Crystal & Symmetry & Method & Shear modulus of elasticity [GPa] & E [GPa] \\
\hline
Ca2CuNiN2 & P42/mnm, #136 & r2SCAN meta-GGA & 55 & 141 \\
PrNi5P2 & Immm, #71 & r2SCAN meta-GGA & 64 & 170 \\
Sc2BiSe & R-3m, #166 & r2SCAN meta-GGA & 44 & 111 \\
Si16BC14N & Pmm2, #25 & r2SCAN meta-GGA & 196 & 454 \\
ZrO (zirconium monoxide) & Pm-3m, #221 & r2SCAN meta-GGA & 22 & 63 \\
cubic zirconium oxysulfide & - & r2SCAN meta-GGA & 58 & 154 \\
CsNaSn2Sb2 & R3m, #160 & r2SCAN+rVV10 & 16 & 39 \\
Li8Ta3W2Sb5O30 & P1, #1 & r2SCAN meta-GGA & 108 & 257 \\
YMnGa & Pnma, #62 & r2SCAN meta-GGA & 50 & 123 \\
Cs4Pt3S5 & R-3c, #167 & r2SCAN meta-GGA & 7 & 19 \\
Bi4Ni2O9 & P21/c & r2SCAN+U & 57 & 147 \\
BaCd2Sb2 & Pnma, #62 & r2SCAN meta-GGA & 18 & 46 \\
YHfOF5 & Pmc21, #26 & r2SCAN meta-GGA & 57 & 145 \\
K2SiS4 & C2/c & r2SCAN meta-GGA & 6 & 16 \\
Sc2PS & R-3m, #166 & DFT (PBEsol) & 70 & 172 \\
Y3Sc4Se8 & R-3m, #166 & r2SCAN meta-GGA & 46 & 115 \\